Simulation summary

When iron diffusing interstitially in molybdenum hemicarbide (Pbcn) (axes a < c < b) is calculated with PBEsol on r²SCAN geometries, the magnetic moment of Fe in the lowest-energy state is 0 μ_B. We ran HSE06 ΔSCF on r²SCAN+rVV10 geometries on a surface As atom (bonded to 3 Ga, and to Sn of the adsorbate; 0.4 Å below the adsorbate-free surface's top heavy atom) beside intact adsorbed Sn(NMe2)4 on pristine GaAs(110) (adsorbate coverage of 0.74 per nm²) (remark: its lab check passed, but had no case like this; partly dissociated, with a bond stretched by over 18%; its calibration, in a metal, may not carry over) and found that its As 3d5/2 BE (vs. E_vac of the adsorbate-free surface, one-point calibration to experiment) is 45.71 eV. When an O atom (bonded to 2 In and 1 Zn; 3.04 Å from the defect) at interstitial H (charge -1; as a hydroxyl; nearest metals Zn at 2.4 Å, Zn at 2.5 Å, In at 2.7 Å, In at 3.0 Å and Zn at 3.1 Å) in a-In–Ga–Zn–O with cation ratio In:Ga:Zn = 5:1:3 is calculated with r2SCAN (remark: such values missed their lab check; a learned potential made the glass; it may ionize in a larger cell; metals trap two of the electrons, and in HSE06 such forms are almost never as stable as charge +1), the nuclear quadrupole coupling constant C_Q of ¹⁷O is 4.06 MHz and the EFG asymmetry parameter η is 0.33. When a neutral nitrogen monovacancy in titanium tantalum nitride (TiTaN2) (I4_1/amd) (reference state for the removed atom: pure N) is calculated with r2SCAN (remark: not checked against measurements; the real crystal is probably full of vacancies, unlike this ideal one), the formation energy is 1.75 eV. We ran r2SCAN on Ag on Al's site in GaAl7N8 (Cm) (an ordered alloy, on the 2a site with 4 N neighbours at a mean 1.90 Å) and found that its nearest-neighbor Ag-N distance (charge state +1) is 2.13 angstrom, its off-center distance of the Ag dopant, charge state +1 is 0.01 angstrom, its nearest-neighbor Ag-N distance (charge state 0) is 2.14 angstrom, its off-center distance of the Ag dopant, charge state 0 is 0.02 angstrom, its nearest-neighbor Ag-N distance (charge state -1) is 2.16 angstrom and its off-center distance of the Ag dopant, charge state -1 is 0.03 angstrom. We ran HSE06-D3(BJ)//r²SCAN+rVV10 on the reaction Si-H* + Zr(NEtMe)4 → Si-Zr(NEtMe)3* + HNEtMe (ligand exchange on a hydrogen-ended surface) on (2×1) dimer reconstruction of silicon (100) bearing one chemisorbed hydrogen atom on each dimer atom (computational cell spanning 1.18 nm^2) (remark: its k-points omit Γ, so the gap may be too wide) and found that its calculated pre-reaction bandgap of the thin slab with surface states included is 2.12 eV, its highest occupied orbital energy E_HOMO of the unreacted slab (vacuum level at zero) is -5.50 eV, its pre-reaction slab LUMO (vs. vacuum) is -3.38 eV, its calculated energy gap of the reacted thin slab including surface states once any gaseous product has left is 2.11 eV, its slab HOMO energy vs. vacuum after reaction (any gas-phase product removed) is -4.61 eV and its E_LUMO of the reacted slab vs. vacuum (any gas-phase product removed) is -2.50 eV. When the reaction Ti(N(CH3)2)2Cl2* → Ti(N(CH3)2)Cl2* + N(CH3)2* on Al-terminated γ-TiAl(110) precovered with 7.3 Cl per nm² (1.37 nm² cell) is calculated with harmonic transition-state theory on rev-vdW-DF2 (remark: this method missed its lab check on clean surfaces' barriers; the layer has a lower arrangement that the search missed; the surface itself rearranges; counts from the reactant's rearranged layer; the top may be too high, as its layer is in a higher form than the reactant's; the search may have missed a lower arrangement of the layer; may include a further rebuilding of the surface; the layer is metastable; any barrier to entering the layer is left out; may be too fast, as any rise to the separated fragments isn't counted), the log10 of the unblocked reaction probability per gas-surface encounter at 300 °C (no blocking by the layer) is -8.2. When the gas-phase protolysis Al(CH3)2Cl + CH3SH → Al(CH3S)(CH3)Cl + CH4 is calculated with PBE0-D3(BJ)//ωB97X-D3(BJ), the ΔH of reaction at 298 K is -106.6 kJ mol⁻¹. When the nearest metal to an H on metal at an O vacancy holding one H (charge -1; with two electrons trapped on metals) in low-density a-InGaZnO4 model with ρ = 5.53 g·cm⁻³ is calculated with LAK ΔSCF on r²SCAN geometries (remark: not checked against measurements; a learned potential made the glass; without the cell's charged background, about 0.2 eV higher per unit of positive charge; most sites may ionize in a larger cell; some sites include a lasting rearrangement of the glass; most sites are probably less stable than at charge +1), the average Zn 2p binding energy shift for 8 sites occupied by Zn, with respect to the Zn average in the defect-free film is 0.14 eV, the ΔEB(Zn 2p) relative to the Zn average in the defect-free film (minimum of 8 Zn sites) is -0.33 eV and the Eb(Zn 2p, highest of 8 Zn sites) − Eb(Zn 2p, defect-free film mean) is 0.44 eV. We ran RPBE on Bi diffusion along the coincidence interface of Cu(111) with Si-terminated 3C-SiC(111) (13:9 heterointerface supercell, azimuthal angle 13.9°, misfit strain of -1.4% and -1.4% accommodated in SiC) (remark: the same calculation in r2SCAN missed its lab check; an idealized interface) and found that its energy of substitutional Bi above the most favourable Bi configuration there is 0.00 eV and its energy of the Bi_Cu–v_Cu pair above the most favourable Bi configuration there is 0.48 eV. When an O atom (bonded to 1 In and 2 Ga at 1.85 to 2.10 Å) (the higher in coupling of 2 such) in amorphous In-Ga oxide (In:Ga = 1:2) (defect-free, quenched sample 8) is calculated with LAK on r²SCAN geometries (remark: such values missed their lab check; a learned potential made the glass), the nuclear quadrupole coupling constant C_Q of ¹⁷O is 4.77 MHz. When an O atom (neighbours In at 2.08 Å (which has 5 O), In at 2.11 Å (5 O), In at 2.18 Å (6 O); 2.24 Å from the defect) at an O vacancy (charge +2; the missing O was bonded to 3 In; nearest metals In at 2.2 Å, In at 2.3 Å, In at 2.5 Å, In at 3.4 Å and In at 3.4 Å) in amorphous In-Ga-O with In:Ga = 2:1 (convolved with a 1 eV broadening function, energies calibrated on the observed peak of ZnO) is calculated with r²SCAN with a full core hole (remark: such values missed their lab check; a learned potential made the glass), the O K-edge onset energy (σ = 0.25 Mb) is 531.33 eV, the O K-edge absorption centroid position in the 528–548 eV window is 538.20 eV, the O K-edge XAS peak position (1st of 3 peaks) is 533.0 eV, the energy of the 2nd of 3 peaks in the O K-edge XANES is 536.7 eV and the energy of the 3rd of 3 absorption maxima at the oxygen K edge is 540.9 eV. When interstitial H near the interface of SiO2 on relaxed Si0.25Ge0.75(001) (2.8 Å into the amorphous SiO2 from interface 2, bonded to 1 Ge at charge +1, bonded to 1 H at charge -1) is calculated with HSE06 (remark: one site in one model; the defect moves or rebonds away from this site), the net spin magnetic moment in charge state 0 is 1 μ_B, the nearest-neighbour distance of the H atom (H–H), q = 0 is 0.745 angstrom, the atomic charge of H in the intrinsic atomic orbital basis, charge state 0 is 0.00 e and the largest atomic Hirshfeld spin population, on Ge, charge state 0 is 0.58 μ_B. We ran RPBE on boundary diffusion of Pd in fcc Cu along the Σ11 (113)[1-10] symmetric tilt boundary (remark: the same calculation in r2SCAN missed its lab check) and found that its diffusion barrier of the Pd_CuV_Cu pair along [1-10] is 0.39 eV and its diffusion barrier of the Pd_CuV_Cu pair along [33-2] is 0.79 eV. We ran HSE06 on an As vacancy in the interfacial region of pseudomorphic In0.5Al0.5As on In0.5Ga0.5As(001) (0.7 Å into the In0.5Ga0.5As from interface 1, at a site bonded to 1 Al + 1 Ga + 2 In) (remark: one site in one model) and found that its net spin magnetic moment in charge state +1 is 0.00 μ_B and its shortest In-In distance across the vacancy in charge state +1 is 3.06 angstrom. We ran r²SCAN+rVV10 on the Mo(100) surface carrying 15.2 adsorbed hydrogen atoms per nm², with no termination before adsorption (in-plane supercell area: 0.79 nm2) (remark: r2SCAN+rVV10's magnetism here may be an artefact) and found that its no. of broken back bonds (whole cell) is 0. We ran r2SCAN on InAlP2 (P-4m2) with 6.25% of the P sites occupied by O (1.4×10²¹ cm⁻³) (ordered alloy host at its undoped r2SCAN lattice constants, with a periodic neutral impurity array) (remark: not checked against measurements) and found that its direction-averaged linear strain of the lattice at zero stress is -0.687 %, its relative c-axis expansion expected on cell optimization is 1.145 %, its fractional change in lattice spacing normal to c if the supercell were relaxed is -1.604 %, its doping-induced linear strain coefficient β (ε = βN) is -5.05 Å3 and its calculated ΔEg from dopant-induced strain only is -0.130 eV. We ran rev-vdW-DF2 on the surface reaction Ir(C2H4)(ads) → Ir(ads) + C2H4(ads) on Ir(111) (N precoverage 5.8 nm⁻²) (periodic surface cell of 1.03 square nanometres) (remark: this method missed its lab check on clean surfaces' barriers; the surface itself rearranges; the clean surface was searched harder than the layer; only an estimate, as no saddle converged) and found that its transition-state destabilization relative to the clean surface, both energies referenced to the gas (positive = less stable) is 1.44 eV. When substitutional Al on the C site at the 30° Shockley partial dislocation in carbon (Fd-3m) (Burgers vector 1/6⟨112⟩, line along ⟨110⟩, glide plane (111), core structure: glide set, with its core atoms paired along the line, one defect per 10.1 Å of line) is calculated with HSE06 on r²SCAN geometries (remark: not checked against measurements), the thermodynamically stable defect charge state at the core, midgap Fermi level is -1 e, the equilibrium charge state q in the bulk for EF = E_VBM + Eg/2 is -1 e, the ε(+1/0) − E_VBM,bulk at the core is 0.51 eV, the ε(0/-1) − E_VBM,bulk at the core is 1.29 eV, the bulk defect level (+1/0) above Ev is 0.08 eV and the bulk defect level (0/-1) above Ev is 0.92 eV. We ran G0W0@ωB97X-D3(BJ)//ωB97X-D3(BJ) on gaseous Rh(MeCp) (name: (methylcyclopentadienyl)rhodium) (remark: not checked against measurements) and found that its IE of occupied level 13, numbered from the top with degenerate levels merged is 13.3 eV, its IE of occupied level 14, numbered from the top with degenerate levels merged is 13.6 eV, its IE of occupied level 15, numbered from the top with degenerate levels merged is 14.4 eV, its IE of occupied level 16, numbered from the top with degenerate levels merged is 14.4 eV, its IE of occupied level 17, numbered from the top with degenerate levels merged is 16.5 eV and its IE of occupied level 18, numbered from the top with degenerate levels merged is 17.4 eV. When peroxyacetic acid/HF oxidation of the Si-Si bond in the silicon cluster model SiH2F-SiH3, in water (multi-step oxidation pathway, 3 extra explicit waters, 1 mol L⁻¹ pre-associated etchant) is calculated with ωB97M-V/SMD//B3LYP-D4 (remark: this method missed its lab check), the ΔG‡(25 °C, largest rise from reactants or any earlier minimum) is 78.8 kJ mol⁻¹ and the log10 of the Eyring rate constant per bond (s⁻¹) at 25 °C and 1 M preassociated etchant is -1.0. When 3C-SiC (space group F-43m) doped with 3.0×10²¹ cm⁻³ Be occupying 6.25% of the Si sites (periodic dopant array, charge state q = 0, cell fixed to the undoped r2SCAN lattice, local symmetry -43m, no SOC) is calculated with TASK on r²SCAN geometries (remark: not checked against measurements; another form is close in energy, and other methods may prefer it), the ΔE_VBM (doped minus undoped, host cores aligned) is 0.347 eV, the unfolded weight at the valence band edge Ev is 83 %, the percentage contribution of beryllium to the valence band maximum (VBM) is 4.0 %, the VBM exchange splitting ΔEex (minority − majority) is 0.093 eV, the EC(doped) − EC(undoped) with the host cores aligned is 0.323 eV and the Bloch character retained by the conduction band edge is 99 %. When substitutional hafnium on the lanthanum site paired with substitutional hafnium on the lanthanum site in hexagonal lanthanum sesquioxide (P-3m1) (charge +1, spin 1/2, about C1 symmetry, nucleus: La with 7 O at 2.40 to 2.85 Å, 5.08 Å from the atom with the most spin) is calculated with DD-PBE0 on HSE06 geometries (remark: this charge is never the stable one; the isotropic part lacks core polarization), the isotropic part of the ¹³⁹La hyperfine tensor is -11.9 MHz and the b(¹³⁹La) (A∥ = a_iso + 2b) is 3.15 MHz. We ran rev-vdW-DF2 on gaseous Sm(hfac)3(C3H4N2)2 (C3H4N2 has SMILES c1cn[nH]c1) (from the crystal with space group P21/c, 4 formula units per primitive cell) and found that its permanent electric dipole moment (μ) is 3.57 D, its average Sm–O bond length is 2.397 angstrom and its average Sm–N bond length is 2.541 angstrom. When gaseous NbCl5(PH3) (name: pentachloro(phosphine)niobium) is calculated with G0W0@ωB97X-D3(BJ)//ωB97X-D3(BJ) (remark: not checked against measurements), the IE of occupied level 1, numbered from the top with degenerate levels merged is 10.6 eV, the IE of occupied level 2, numbered from the top with degenerate levels merged is 10.7 eV, the IE of occupied level 3, numbered from the top with degenerate levels merged is 11.4 eV, the IE of occupied level 4, numbered from the top with degenerate levels merged is 12.7 eV, the IE of occupied level 5, numbered from the top with degenerate levels merged is 13.1 eV and the IE of occupied level 6, numbered from the top with degenerate levels merged is 13.5 eV. When a silicon-on-nitrogen antisite defect paired with substitutional germanium on the silicon site in β-trisilicon tetranitride (charge +2, spin 1/2, on the N site with 3 Si at a mean 1.74 Å, about Cs symmetry, nucleus: Ge with 5 N at 2.50 to 2.87 Å and 3 Si at 2.50 to 2.83 Å, part of the defect and with the most spin) is calculated with DD-PBE0 on HSE06 geometries (remark: the isotropic part lacks core polarization), the ⁷³Ge isotropic HF parameter a is 22.9 MHz and the uniaxial part (A∥ − A_iso)/2 of the Ge-73 hyperfine tensor is -20.7 MHz. When thermal ALD of Ni2Al3 on Al-terminated Ni2Al3(10-11) from NiCp2, then AlH(CH3)2 (doses: 10 Pa for 2 s then 100 Pa for 10 s, with 5 s purges) is calculated with a mean-field microkinetic model on rev-vdW-DF2 (worse than guessing on published processes) (remark: this model missed its lab check; the model has no sink for the precursor's carbon, so any that stays limits growth; the cycles deposit an excess of the co-reactant's metal, with solid C favoured; the co-reactant alone keeps depositing its own metal), the net Al gain per ALD cycle at a substrate temperature of 300 °C is 34000 atoms/nm², the net Ni gain per ALD cycle at a substrate temperature of 300 °C is 0.00 atoms/nm², the net Al gain per ALD cycle at a substrate temperature of 400 °C is 69000 atoms/nm² and the net Ni gain per ALD cycle at a substrate temperature of 400 °C is 0.00 atoms/nm². We ran PBEsol on HSE06 geometries on a nitrogen interstitial paired with substitutional manganese on the gallium site in hexagonal gallium mononitride (net charge +1, S = 2 spin state, roughly Cs-symmetric) (remark: a state with opposed spins is lower; not HSE06's ground state) and found that its integrated spin density summed over all Ga sites is 0.18 electrons, its integrated spin density summed over all Mn sites is 2.82 electrons and its integrated spin density summed over all N sites is 1.00 electrons. We ran detailed balance with unit sticking on rev-vdW-DF2 on Al(CH3CH(CH2)CH3)I2 adsorbed on Al/Cu-terminated θ-CuAl2(101) (remark: this method missed its lab check on binding energies; some starts fell apart, so it may be short-lived) and found that its log10 of the desorption rate constant in s⁻¹ at 200 °C is -2.0, its log10 of the desorption rate constant in s⁻¹ at 300 °C is 1.4 and its log10 of the desorption rate constant in s⁻¹ at 400 °C is 3.8. We ran r²SCAN+rVV10 on Mg_2 on clean C54 TiSi2(001) (lowest total energy among the structures sampled, no cluster-surface reaction) (remark: this method missed its lab check; rests on an intact structure that is metastable against reacting with the surface; the thin slab distorts; the surface is metastable, as it has a lower form) and found that its binding energy per atom relative to isolated adatoms (positive = bound) is 0.22 eV, its E_(N−1) + E1 − EN (adsorbed clusters and isolated adatom) is 0.43 eV, its per-atom energy with the bulk metal as zero is 0.36 eV and its per-atom atomization energy of the supported cluster, to free atoms and the bare surface is 1.46 eV. We ran r²SCAN+rVV10 on a bilayer of H-MoSTe (Te-Mo-S from the bottom) on H-MoSTe (S-Mo-Te from the bottom) midway between AbA BaB and AbA CbC stacking (registry given bottom first, anions in caps) (remark: not checked against measurements) and found that its total energy relative to the AbA BaB configuration is 32.97 meV per unit cell and its interlayer separation measured between the facing planes of atoms is 3.851 angstrom. When C in-diffusion at MnP-type RhSi(011) terminated by Si (axes b < a < c, 1.3 C atoms/nm², from its most stable site up to 2.15 Å deep to that 2.15 to 4.3 Å deep) is calculated with RPBE on rescaled rev-vdW-DF2 geometries (remark: not checked against measurements), the overall energy barrier without zero-point correction is 1.20 eV.